Simulation summary

Formula; Theory; ΔEv (As2Te3 relative to MnSe) [eV]; ΔEc (As2Te3 relative to MnSe) [eV]
C2/m As2Te3(001) on Fm-3m MnSe(100); r²SCAN+rVV10 with HSE06 band edges; -0.04; -1.57